{"compound": "Tb2OI2 (10-17) surface", "space_group": "R-3m, no. 166", "method": "r2SCAN+rVV10", "surface formation energy [J m-2]": 0.35}
{"compound": "Tm4B3C4 (-111) surface", "space_group": "P-1, no. 2", "method": "DFT (r2SCAN)", "surface formation energy [J m-2]": 1.31}
{"compound": "LiSi2B", "space_group": "P42/nmc", "system": "(201) surface", "method": "DFT (PBEsol)", "surface formation energy [J m-2]": 1.60}
{"compound": "MgZr2NbO3N3 (0001) surface", "space_group": "R3, no. 146", "method": "DFT (r2SCAN)", "remark": "may be polar", "surface formation energy [J m-2]": 1.55}
{"compound": "ordered PtIn1.5Al0.5 (411) surface", "space_group": "Ibam, no. 72", "method": "DFT (r2SCAN)", "surface formation energy [J m-2]": 0.99}
{"compound": "TiCrGe (210) surface", "space_group": "Pnma, no. 62", "method": "DFT (r2SCAN)", "surface formation energy [J m-2]": 1.68}
{"compound": "KNaTc2O6 (110) surface", "space_group": "Fm-3m, no. 225", "method": "DFT (r2SCAN)", "surface formation energy [J m-2]": 0.87}
{"compound": "Ta3N4 (110) surface", "space_group": "I-43d, no. 220", "method": "DFT (r2SCAN)", "surface formation energy [J m-2]": 0.09}
{"compound": "RbAg(NO3)F", "space_group": "P-6m2", "system": "(11-20) surface", "method": "DFT (r2SCAN)", "surface formation energy [J m-2]": 0.21}
{"compound": "FeCr3TiTe6 (2-1-13) surface", "space_group": "R3, no. 146", "method": "DFT (r2SCAN)", "surface formation energy [J m-2]": 0.38}
{"compound": "Mg2BiI (101) surface", "space_group": "I-42d, no. 122", "method": "r2SCAN+rVV10", "surface formation energy [J m-2]": 0.33}
{"compound": "TlCoO2 (110) surface", "space_group": "Cmc21, no. 36", "method": "DFT (r2SCAN)", "surface formation energy [J m-2]": 0.35}